{"formula": "β-Si3N4(0001) (6.0 OH/nm², 6.0 NH/nm²)", "case": "C atom (bonded to 2 H, C and Al; C-C 1.53 Å, C-Al 2.00 Å) of intact adsorbed AlEt3, surface concentration Γ = 0.67 nm⁻²", "xc": "PBEsol ΔSCF on r2SCAN+rVV10 geometries", "remark": "not checked against measurements; the surface is metastable, as it has a lower form", "XPS chemical shift of C 1s with respect to C bound to 2 H, C and Al in gaseous triethylaluminium [eV]": -0.74}
{"formula": "hydroxylated monoclinic ZrO2(-111), with 4.5 bridging OH per nm²", "case": "C atom (bonded to 2 H, N and C) of intact adsorbed (3-aminopropyl)triethoxysilane, coverage 0.75 per nm²", "xc": "HSE06 ΔSCF on r2SCAN+rVV10 geometries", "remark": "not checked against measurements; a bond of the surface opens", "core-level C 1s binding-energy shift (relative to C bonded to 2 H, N and C in gaseous APTES) [eV]": -0.34}
{"formula": "a-SiO2 (4.1 Si-CH3/nm²)", "case": "C atom (in a molecule with no bond to the surface; bonded to 3 H and O; one of 3 alike) of intact adsorbed Si(nPr)(OMe)3, surface concentration Γ = 0.69 nm⁻²", "xc": "PBEsol ΔSCF on r2SCAN+rVV10 geometries", "remark": "not checked against measurements; one small patch, and a learned potential made the glass", "core-level C 1s binding-energy shift (relative to C bonded to 3 H and O in gaseous Si(nPr)(OMe)3, a mean over 3 such atoms) [eV]": -0.78}
{"formula": "pristine Ru(0001)", "case": "C atom (bonded to 2 H, N and C; one of 6 alike) of intact adsorbed Ta(NtBu)(NEt2)3, surface concentration Γ = 0.63 nm⁻²", "xc": "r2SCAN ΔSCF on r2SCAN+rVV10 geometries", "remark": "not checked against measurements", "core-level C 1s binding-energy shift (relative to C bonded to 2 H, N and C in gaseous Ta(NtBu)(NEt2)3, a mean over 6 such atoms, after adding the adsorbate-free surface's work function) [eV]": -0.25, "initial-state part of the C 1s shift (relative to C bonded to 2 H, N and C in gaseous Ta(NtBu)(NEt2)3, a mean over 6 such atoms, after adding the adsorbate-free surface's work function) [eV]": 1.62, "final-state (screening) part of the C 1s shift (relative to C bonded to 2 H, N and C in gaseous Ta(NtBu)(NEt2)3, a mean over 6 such atoms, after adding the adsorbate-free surface's work function) [eV]": -1.87}
{"formula": "SiO2 on the polar faces of 4H-SiC", "case": "C atom (bonded to 3 Si at 1.77 to 1.78 Å; 2.1 Å from the defect's centre; 5.7 Å into the 4H-SiC from the interface at the C face (000-1) of 4H-SiC) (the lower in binding energy of 2 such) at a Si vacancy (charge -3; spin moment 1 μB; 6.4 Å into the 4H-SiC from the interface at the C face (000-1) of 4H-SiC) in a stack", "xc": "HSE06 ΔSCF", "remark": "atoms' shifts narrowly missed their lab check; one small model of the interface; the mean of any spin-split line", "C 1s XPS peak shift toward higher binding energy relative to the mean line inside defect-free 4H-SiC [eV]": -3.14}
{"formula": "dimerized Ge(100) (2×1) fully covered by OH/H pairs, one per dimer, with the OH groups in line along one side of the row", "case": "C atom (in C6H18N3Zr; bonded to 3 H and N; one of 6 alike) of the adsorbed product of the step O-H* + Zr(NMe2)4 → O-Zr(NMe2)3* + HNMe2, surface concentration Γ = 0.78 nm⁻²", "xc": "r2SCAN ΔSCF on r2SCAN+rVV10 geometries", "remark": "not checked against measurements; the product may have lower forms", "shift in C 1s binding energy from C bonded to 3 H and N in gas-phase Zr(NMe2)4 (mean over 8 atoms) [eV]": -0.53, "initial-state part of the C 1s shift (relative to C bonded to 3 H and N in gaseous Zr(NMe2)4, a mean over 8 such atoms) [eV]": 0.45, "screening contribution to the C 1s CLS vs. C bonded to 3 H and N in gas-phase tetrakis(dimethylamido)zirconium, mean of 8 such atoms [eV]": -0.98}
{"formula": "bare Cu(111)", "case": "C atom (bonded to H, O and 2 C) of intact adsorbed AlMe2(OiPr), coverage 0.67 per nm²", "xc": "r2SCAN ΔSCF on r2SCAN+rVV10 geometries", "remark": "not checked against measurements", "core-level C 1s binding-energy shift (relative to C bonded to H, O and 2 C in gaseous AlMe2(OiPr), after adding the adsorbate-free surface's work function) [eV]": -0.91, "initial-state part of the C 1s shift (relative to C bonded to H, O and 2 C in gaseous AlMe2(OiPr), after adding the adsorbate-free surface's work function) [eV]": 1.06, "final-state (screening) part of the C 1s shift (relative to C bonded to H, O and 2 C in gaseous AlMe2(OiPr), after adding the adsorbate-free surface's work function) [eV]": -1.97}
{"formula": "hydroxylated α-Al2O3(0001), with 15.3 bridging OH per nm²", "case": "C atom (in C8H17Cu2N2; bonded to 3 H and C; C-C 1.53 Å; one of 4 alike) of the adsorbed product of the step O-H* + [Cu(iPr-amd)]2 → O-Cu2(iPr-amd)* + HiPr-amd (iPr-amd = N,N'-diisopropylacetamidinato), coverage 0.73 per nm²", "xc": "r2SCAN ΔSCF on r2SCAN+rVV10 geometries", "remark": "not checked against measurements; the product may have lower forms", "core-level C 1s binding-energy shift (relative to C bonded to 3 H and C in gaseous [Cu(iPr-amd)]2, C-C 1.53 Å) [eV]": -0.62, "initial-state part of the C 1s shift (relative to C bonded to 3 H and C in gaseous [Cu(iPr-amd)]2, C-C 1.53 Å) [eV]": -0.01, "final-state (screening) part of the C 1s shift (relative to C bonded to 3 H and C in gaseous [Cu(iPr-amd)]2, C-C 1.53 Å) [eV]": -0.61}
{"formula": "TiN(111), with a full layer of O in the places of the next N, and H on one O in three", "case": "C atom (in CHF2; bonded to H and 2 F, and to O of the surface) of reacted CF2 (turned into CHF2 (with H from the slab, on O)), coverage 1.08 per nm²", "xc": "RPBE ΔSCF on r2SCAN+rVV10 geometries", "remark": "not checked against measurements; an idealized termination; other products may be lower", "C 1s BE shift from C with 2 bonded F neighbors in CF2 vapor (WF of the adsorbate-free surface added) [eV]": -3.37}
{"formula": "chlorine-passivated Si(100)-2×1 surface with a single Cl on every dimer atom", "case": "C atom (in C6H18AlN3; bonded to 3 H and N; C-N 1.44 Å; one of 4 alike) of reacted Al(NMe2)3 (turned into C6H18AlClN3 (with Cl from the slab, on Si)), surface concentration Γ = 0.85 nm⁻²", "xc": "HSE06 ΔSCF on r2SCAN+rVV10 geometries", "remark": "not checked against measurements; other products may be lower", "C 1s BE shift referenced to C with 3 H and one N as bonded neighbours in Al(NMe2)3 vapour [eV]": -1.14}
{"formula": "amorphous HfO2 bearing 6.7 OH groups per square nanometer", "case": "C atom (in a molecule with no bond to the surface; bonded to H, N and C; one of 2 alike) of intact adsorbed pyrrole, surface concentration Γ = 0.84 nm⁻²", "xc": "r2SCAN ΔSCF on r2SCAN+rVV10 geometries", "remark": "not checked against measurements; one small patch, and a learned potential made the glass", "core-level C 1s binding-energy shift (relative to C bonded to H, N and C in gaseous pyrrole) [eV]": -0.87, "initial-state part of the C 1s shift (relative to C bonded to H, N and C in gaseous pyrrole) [eV]": 0.43, "final-state (screening) part of the C 1s shift (relative to C bonded to H, N and C in gaseous pyrrole) [eV]": -1.30}
{"formula": "bare In0.5Ga0.5As(110)", "case": "C atom (bonded to 3 H and Si; one of 2 alike) of intact adsorbed SiMe2(NMe2)2, coverage 0.69 per nm²", "xc": "HSE06 ΔSCF on r2SCAN+rVV10 geometries", "remark": "not checked against measurements; the alloy is an ordered stand-in", "ΔE_b(C 1s) vs. C bound to 3 H and one Si in gaseous (CH3)2Si[N(CH3)2]2 [eV]": -0.15}
{"formula": "4H-SiC", "case": "complex formed by a Ga atom occupying a Si lattice site and a C interstitial, 4H polytype, charge -1, on the Si site with 4 C at 1.88 to 1.89 Å and the C site with 4 Si at 1.88 to 1.90 Å, atom: C with 1 C at 1.35 Å, 2 Si at 1.78 to 1.87 Å and 1 Ga at 2.14 Å, part of the defect", "xc": "PBEsol ΔSCF on r2SCAN geometries", "remark": "such values missed their lab check", "C 1s BE shift referenced to the mean over C sites in the pristine host [eV]": -0.52}
{"formula": "Mo(110) with half a monolayer of O adsorbed at three-fold hollows in a (2×1) pattern", "case": "C atom (in C11H19O2; bonded to 4 C; one of 2 alike) of reacted 2,2,6,6-tetramethyl-3,5-heptanedione (enol) (split into C11H19O2 (on Mo) and H (on O)), surface concentration Γ = 0.55 nm⁻²", "xc": "r2SCAN ΔSCF on r2SCAN+rVV10 geometries", "remark": "not checked against measurements; other products may be lower", "core-level C 1s binding-energy shift (relative to C bonded to 4 C in gaseous Hthd, a mean over 2 such atoms, after adding the adsorbate-free surface's work function) [eV]": -0.27, "initial-state part of the C 1s shift (relative to C bonded to 4 C in gaseous Hthd, a mean over 2 such atoms, after adding the adsorbate-free surface's work function) [eV]": 1.44, "final-state (screening) part of the C 1s shift (relative to C bonded to 4 C in gaseous Hthd, a mean over 2 such atoms, after adding the adsorbate-free surface's work function) [eV]": -1.71}
{"formula": "pristine W(110)", "case": "C atom (bonded to 3 H and N; one of 4 alike) of intact adsorbed SiMe2(NMe2)2, surface concentration Γ = 0.88 nm⁻²", "xc": "PBEsol ΔSCF on r2SCAN+rVV10 geometries", "remark": "not checked against measurements; at best metastable, as a reacted form is lower", "work-function-corrected C 1s BE shift (adsorbate-free surface Φ added) relative to C bonded to 3 H and N in gas-phase Me2Si(NMe2)2 [eV]": -0.25}
{"formula": "OH/H-terminated Si0.5Ge0.5(100) (OH on Si and H on Ge of each dimer, alternating sides along the row)", "case": "C atom (in C6H18HfN3; bonded to 3 H and N; one of 6 alike) of the adsorbed product of the step O-H* + Hf(NMe2)4 → O-Hf(NMe2)3* + HNMe2, surface concentration Γ = 0.82 nm⁻²", "xc": "PBEsol ΔSCF on r2SCAN+rVV10 geometries", "remark": "not checked against measurements; one random arrangement of the alloy; the product may have lower forms", "C 1s CLS referenced to C bonded to 3 H and N in free Hf(NMe2)4, average of 8 like atoms [eV]": -0.60}
{"formula": "bare Ta(110)", "case": "C atom (in C2H4; bonded to H and C, and to 3 Ta of the surface) of reacted GaEt3 (split into C2H5Ga (on Ta), C2H5 (on Ta), C2H4 (on Ta) and H (on Ta)), coverage 0.81 per nm²", "xc": "r2SCAN ΔSCF on r2SCAN+rVV10 geometries", "remark": "not checked against measurements; other products may be lower", "core-level C 1s binding-energy shift (relative to C bonded to 2 H, C and Ga in gaseous GaEt3, after adding the adsorbate-free surface's work function) [eV]": -1.12, "initial-state part of the C 1s shift (relative to C bonded to 2 H, C and Ga in gaseous GaEt3, after adding the adsorbate-free surface's work function) [eV]": 2.31, "final-state (screening) part of the C 1s shift (relative to C bonded to 2 H, C and Ga in gaseous GaEt3, after adding the adsorbate-free surface's work function) [eV]": -3.43}
{"formula": "pristine Ir(111)", "case": "C atom (in C8H20N2Si; bonded to 2 H, N and C; one of 4 alike) of reacted SiH2(NEt2)2 (split into C8H20N2Si (on Ir) and 2 × H (on Ir)), surface concentration Γ = 0.63 nm⁻²", "xc": "r2SCAN ΔSCF on r2SCAN+rVV10 geometries", "remark": "not checked against measurements; other products may be lower; a charge-transfer final state, so the main line may lie higher", "core-level C 1s binding-energy shift (relative to C bonded to 2 H, N and C in gaseous SiH2(NEt2)2, after adding the adsorbate-free surface's work function) [eV]": 0.22, "final-state (screening) part of the C 1s shift (relative to C bonded to 2 H, N and C in gaseous SiH2(NEt2)2, after adding the adsorbate-free surface's work function) [eV]": -1.58}
{"formula": "pristine (010) facet of Pnma NiSi (smallest lattice constant b)", "case": "C atom (bonded to 2 H, N and C; one of 6 alike) of intact adsorbed Ta(NtBu)(NEt2)3, surface concentration Γ = 0.44 nm⁻²", "xc": "PBEsol ΔSCF on r2SCAN+rVV10 geometries", "remark": "not checked against measurements; the thin slab distorts; the surface is metastable, as it has a lower form", "core-level C 1s binding-energy shift (relative to C bonded to 2 H, N and C in gaseous Ta(NtBu)(NEt2)3, a mean over 6 such atoms, after adding the adsorbate-free surface's work function) [eV]": 0.15}
{"formula": "TaN(100) (cubic, clean, distorted)", "case": "C atom (bonded to 3 H and O) of intact adsorbed SiMe3(OMe), surface concentration Γ = 0.65 nm⁻²", "xc": "r2SCAN ΔSCF on r2SCAN+rVV10 geometries", "remark": "not checked against measurements; the thin slab distorts; the surface is metastable, as it has a lower form; the slab is probably too thin, so it may be 0.4 eV off; at best metastable, as a reacted form is lower", "core-level C 1s binding-energy shift (relative to C bonded to 3 H and O in gaseous SiMe3(OMe), after adding the adsorbate-free surface's work function) [eV]": -1.21, "initial-state part of the C 1s shift (relative to C bonded to 3 H and O in gaseous SiMe3(OMe), after adding the adsorbate-free surface's work function) [eV]": 1.24, "final-state (screening) part of the C 1s shift (relative to C bonded to 3 H and O in gaseous SiMe3(OMe), after adding the adsorbate-free surface's work function) [eV]": -2.45}
{"formula": "gaseous cyclohexene", "case": "C atom (bonded to 2 H and 2 C; C-C 1.53 Å; one of 2 alike), free molecule", "xc": "all-electron r2SCAN ΔSCF on r2SCAN+rVV10 geometries", "ΔE_B(C 1s) relative to C bound to 4 H in CH4(g) [eV]": -0.42}
{"formula": "surface-fluorinated bixbyite Y2O3(111) (3.1 F_br/nm²)", "case": "C atom (in C2H3O2; bonded to 3 H and C) of reacted acetic acid (split into C2H3O2 (on Y) and H (on O)), surface concentration Γ = 0.52 nm⁻²", "xc": "HSE06 ΔSCF on r2SCAN+rVV10 geometries", "remark": "not checked against measurements; other products may be lower", "ΔE_B(C 1s) relative to C coordinated by 3 H and one C in AcOH gas [eV]": -1.15}
{"formula": "amorphous InGaZnO4 with 6.9 OH per nm²", "case": "C atom (bonded to 3 H and N; one of 6 alike) of intact adsorbed Ga(NMe2)3, coverage 0.86 per nm²", "xc": "PBEsol ΔSCF on r2SCAN+rVV10 geometries", "remark": "not checked against measurements; one small patch, and a learned potential made the glass; the surface is metastable, as it has a lower form; a bond of the surface opens", "core-level C 1s binding-energy shift (relative to C bonded to 3 H and N in gaseous Ga(NMe2)3) [eV]": -0.40}
{"formula": "gaseous dimethyl sulfide (Me2S)", "case": "C atom (bonded to 3 H and S; one of 2 alike), free molecule", "xc": "all-electron r2SCAN ΔSCF on r2SCAN+rVV10 geometries", "ΔE_B(C 1s) relative to C bound to 4 H in CH4(g) [eV]": 0.38}